According to DFT-r2SCAN, Zr$_3$N$_4$ in R$\bar{3}$m, No. 166 (under biaxial strain of -0.8% in the (0001) plane) has a strain perpendicular to the (0001) plane of 0.737 %.